Calculated properties

Formula & Symmetry & Functional & Remark & Result \\
\hline
CoNi5Te8 & F-43m & SevenNet-l3i5 (machine-learned potential) & without LO-TO splitting & top optical phonon 220 cm-1 \\
Ir$_{5}$Ni$_{3}$ & #119 & PBEsol+DMFT & - & largest lasting moment of a d shell in the paramagnet 0.179 μB; largest instantaneous moment of a d shell 1.071 μB; mass enhancement of the quasiparticles 1.237 \\